DFT results

Within r²SCAN+U, NiCuF4 (P2_1/c) is found to have a field gradient Vzz (Cu) of 21.4 ×10²¹ V/m², a field gradient's asymmetry (Cu) of 1, a quadrupole coupling size (Cu) of 114 MHz, a highest NQR line (Cu) of 65.7 MHz, a field gradient Vzz (Ni) of 0.74 ×10²¹ V/m² and a field gradient's asymmetry (Ni) of 0.54.

Y3Mg3Cu2Ag (P-62m) was studied in r²SCAN, where its field gradient Vzz (Cu) equals 2.72 ×10²¹ V/m², its field gradient's asymmetry (Cu) equals 0.00, its quadrupole coupling size (Cu) equals 14.5 MHz, its highest NQR line (Cu) equals 7.24 MHz, its field gradient Vzz (Ag) equals 1.98 ×10²¹ V/m² and its field gradient's asymmetry (Ag) equals 0.00.

Within r²SCAN+rVV10, C6H8BrNO (P2_1/c) is found to have a field gradient Vzz (O) of 14.8 ×10²¹ V/m², a field gradient's asymmetry (O) of 0.81, a quadrupole coupling size (O) of 9.16 MHz, a highest NQR line (O) of 2.50 MHz, a field gradient Vzz (N) of 2.40 ×10²¹ V/m² and a field gradient's asymmetry (N) of 0.21.

Within r²SCAN+U, PuSrBr6 (R-3) is found to have a field gradient Vzz (Sr) of -0.121 ×10²¹ V/m², a field gradient's asymmetry (Sr) of 0.00, a quadrupole coupling size (Sr) of 0.890 MHz, a highest NQR line (Sr) of 0.148 MHz, a field gradient Vzz (Br) of 14.2 ×10²¹ V/m² and a field gradient's asymmetry (Br) of 0.29.

Within r²SCAN, AgTiZrHf (P4mm) is found to have a field gradient Vzz (Ag) of -4.53 ×10²¹ V/m² and a field gradient's asymmetry (Ag) of 0.00.

BaRu4P12 (Im-3) was studied in r²SCAN, where its field gradient Vzz (Ba) equals 0.00 ×10²¹ V/m², its field gradient Vzz (Ru) equals 7.11 ×10²¹ V/m², its field gradient's asymmetry (Ru) equals 0.00, its quadrupole coupling size (Ru) equals 79.1 MHz, its highest NQR line (Ru) equals 23.7 MHz and its field gradient Vzz (P) equals -4.97 ×10²¹ V/m².

AlFe3Sc2 (P6_3/mmc) was studied in r²SCAN, where its field gradient Vzz (Sc) equals 0.31 ×10²¹ V/m², its field gradient's asymmetry (Sc) equals 0.00, its quadrupole coupling size (Sc) equals 1.68 MHz, its highest NQR line (Sc) equals 0.359 MHz, its field gradient Vzz (Fe) equals -6.51 ×10²¹ V/m² and its field gradient's asymmetry (Fe) equals 0.31.

Within r²SCAN, AgPdCa4 (P4/mcc) is found to have a field gradient Vzz (Ca) of 2.42 ×10²¹ V/m², a field gradient's asymmetry (Ca) of 0.72, a quadrupole coupling size (Ca) of 2.38 MHz, a highest NQR line (Ca) of 0.483 MHz, a field gradient Vzz (Pd) of -6.91 ×10²¹ V/m² and a field gradient's asymmetry (Pd) of 0.00.

Pt6YGe (P4/mmm) was studied in r²SCAN, where its field gradient Vzz (Y) equals 1.11 ×10²¹ V/m², its field gradient's asymmetry (Y) equals 0.00, its field gradient Vzz (Ge) equals -1.34 ×10²¹ V/m², its field gradient's asymmetry (Ge) equals 0.00, its quadrupole coupling size (Ge) equals 6.34 MHz and its highest NQR line (Ge) equals 1.06 MHz.

Within r²SCAN, Sn2CuMgSr (I-4m2) is found to have a field gradient Vzz (Sr) of 1.60 ×10²¹ V/m², a field gradient's asymmetry (Sr) of 0.00, a quadrupole coupling size (Sr) of 11.8 MHz, a highest NQR line (Sr) of 1.97 MHz, a field gradient Vzz (Mg) of -0.78 ×10²¹ V/m² and a field gradient's asymmetry (Mg) of 0.00.

Ba3Zn2Ga3 (C2/m) was studied in r²SCAN, where its field gradient Vzz (Zn) equals 7.29 ×10²¹ V/m², its field gradient's asymmetry (Zn) equals 0.47, its quadrupole coupling size (Zn) equals 21.5 MHz and its highest NQR line (Zn) equals 6.20 MHz.

Within r²SCAN, AgPtO2 (C2/m) is found to have a field gradient Vzz (Ag) of 13.1 ×10²¹ V/m² and a field gradient's asymmetry (Ag) of 0.96.

C15H13Cl2NO2 (P-1) was studied in r²SCAN+rVV10, where its field gradient Vzz (N) equals -9.95 ×10²¹ V/m², its field gradient's asymmetry (N) equals 0.28, its quadrupole coupling size (N) equals 4.92 MHz and its highest NQR line (N) equals 4.04 MHz.

MgLa8N5 (C2/m) was studied in r²SCAN, where its field gradient Vzz (Mg) equals 0.80 ×10²¹ V/m², its field gradient's asymmetry (Mg) equals 0.83, its quadrupole coupling size (Mg) equals 3.86 MHz and its highest NQR line (Mg) equals 1.05 MHz.

InScTl2I6 (R3) was studied in r²SCAN+rVV10, where its field gradient Vzz (Sc) equals 0.085 ×10²¹ V/m², its field gradient's asymmetry (Sc) equals 0.00, its quadrupole coupling size (Sc) equals 0.455 MHz, its highest NQR line (Sc) equals 0.097 MHz, its field gradient Vzz (In) equals 1.76 ×10²¹ V/m² and its field gradient's asymmetry (In) equals 0.00.

Within r²SCAN, AgIrTi4 (P4/mmm) is found to have a field gradient Vzz (Ag) of -6.42 ×10²¹ V/m² and a field gradient's asymmetry (Ag) of 0.00.

AgCeSrSe2S (Cmcm) was studied in r²SCAN+rVV10, where its field gradient Vzz (Ag) equals 1.77 ×10²¹ V/m², its field gradient's asymmetry (Ag) equals 0.52, its field gradient Vzz (Sr) equals -2.55 ×10²¹ V/m², its field gradient's asymmetry (Sr) equals 0.35, its quadrupole coupling size (Sr) equals 18.8 MHz and its highest NQR line (Sr) equals 3.10 MHz.

PuMgTlCl6 (P-31c) was studied in r²SCAN+U, where its field gradient Vzz (Tl) equals -2.54 ×10²¹ V/m², its field gradient's asymmetry (Tl) equals 0.23, its field gradient Vzz (Mg) equals -0.072 ×10²¹ V/m², its field gradient's asymmetry (Mg) equals 0.54, its quadrupole coupling size (Mg) equals 0.347 MHz and its highest NQR line (Mg) equals 0.099 MHz.

C6H8Cl2F3N3 (Cmcm) was studied in r²SCAN+rVV10, where its field gradient Vzz (Cl) equals -4.91 ×10²¹ V/m², its field gradient's asymmetry (Cl) equals 0.16, its quadrupole coupling size (Cl) equals 9.69 MHz and its highest NQR line (Cl) equals 4.87 MHz.

RbScSnBr6 (P312) was studied in r²SCAN+rVV10, where its field gradient Vzz (Rb) equals -0.59 ×10²¹ V/m², its field gradient's asymmetry (Rb) equals 0.00, its quadrupole coupling size (Rb) equals 1.92 MHz, its highest NQR line (Rb) equals 0.960 MHz, its field gradient Vzz (Sc) equals -0.29 ×10²¹ V/m² and its field gradient's asymmetry (Sc) equals 0.00.

Ti2Pd3Al (Cmmm) was studied in r²SCAN, where its field gradient Vzz (Al) equals 0.55 ×10²¹ V/m², its field gradient's asymmetry (Al) equals 0.05, its quadrupole coupling size (Al) equals 1.96 MHz and its highest NQR line (Al) equals 0.589 MHz.

Within r²SCAN+U, CsUF6 (R-3) is found to have a field gradient Vzz (Cs) of 7.47 ×10²¹ V/m², a field gradient's asymmetry (Cs) of 0.00, a quadrupole coupling size (Cs) of 0.619 MHz, a highest NQR line (Cs) of 0.133 MHz, a field gradient Vzz (F) of 3.91 ×10²¹ V/m² and a field gradient's asymmetry (F) of 0.22.

Ga2Au3Ca2 (C2/m) was studied in r²SCAN, where its field gradient Vzz (Ca) equals 1.00 ×10²¹ V/m², its field gradient's asymmetry (Ca) equals 0.65, its quadrupole coupling size (Ca) equals 0.985 MHz, its highest NQR line (Ca) equals 0.202 MHz, its field gradient Vzz (Ga) equals 1.97 ×10²¹ V/m² and its field gradient's asymmetry (Ga) equals 0.27.

SnCdCu2S4 (Pmn2_1) was studied in r²SCAN, where its field gradient Vzz (Cu) equals -1.14 ×10²¹ V/m², its field gradient's asymmetry (Cu) equals 0.88, its quadrupole coupling size (Cu) equals 6.07 MHz, its highest NQR line (Cu) equals 3.40 MHz, its field gradient Vzz (Cd) equals 0.84 ×10²¹ V/m² and its field gradient's asymmetry (Cd) equals 0.51.

Within r²SCAN, Ga6Ag5Mg (C2/m) is found to have a field gradient Vzz (Mg) of -0.70 ×10²¹ V/m², a field gradient's asymmetry (Mg) of 0.38, a quadrupole coupling size (Mg) of 3.39 MHz and a highest NQR line (Mg) of 0.991 MHz.

VCrCsCl6 (P312) was studied in r²SCAN+U+rVV10, where its field gradient Vzz (Cl) equals -9.77 ×10²¹ V/m², its field gradient's asymmetry (Cl) equals 0.97, its quadrupole coupling size (Cl) equals 19.3 MHz and its highest NQR line (Cl) equals 11.1 MHz.

Within r²SCAN, Lu2SrO4 (Pnma) is found to have a field gradient Vzz (Sr) of -2.99 ×10²¹ V/m², a field gradient's asymmetry (Sr) of 0.18, a quadrupole coupling size (Sr) of 22.1 MHz and a highest NQR line (Sr) of 3.67 MHz.

Al2ZnCu4Ti (P4/mmm) was studied in r²SCAN, where its field gradient Vzz (Ti) equals -0.22 ×10²¹ V/m², its field gradient's asymmetry (Ti) equals 0.00, its quadrupole coupling size (Ti) equals 1.32 MHz, its highest NQR line (Ti) equals 0.283 MHz, its field gradient Vzz (Cu) equals -1.24 ×10²¹ V/m² and its field gradient's asymmetry (Cu) equals 0.02.

Within r²SCAN+rVV10, PtTa2Te6 (C2/m) is found to have a field gradient Vzz (Ta) of 9.22 ×10²¹ V/m², a field gradient's asymmetry (Ta) of 0.11, a quadrupole coupling size (Ta) of 707 MHz and a highest NQR line (Ta) of 151 MHz.

Within r²SCAN, SnPt12Mn3 (P4/mmm) is found to have a field gradient Vzz (Sn) of 1.97 ×10²¹ V/m² and a field gradient's asymmetry (Sn) of 0.00.

Within r²SCAN, SnGaS2 (I4/mcm) is found to have a field gradient Vzz (Ga) of -3.29 ×10²¹ V/m², a field gradient's asymmetry (Ga) of 0.00, a quadrupole coupling size (Ga) of 13.6 MHz, a highest NQR line (Ga) of 6.80 MHz, a field gradient Vzz (Sn) of -40.3 ×10²¹ V/m² and a field gradient's asymmetry (Sn) of 0.00.

Au2CoZr6 (P-62m) was studied in r²SCAN, where its field gradient Vzz (Co) equals 6.74 ×10²¹ V/m², its field gradient's asymmetry (Co) equals 0.00, its quadrupole coupling size (Co) equals 68.5 MHz and its highest NQR line (Co) equals 14.7 MHz.